DFT results

Task: estimate the DFT-r2SCAN result for La2MnIr4P3 (P-4m2, #115).
Answer: atomic volume 17.2 A^3/atom

Q: What does DFT-r2SCAN give for U2Mo (Fmmm)?
A: The atomic volume is 18.8 A^3/atom.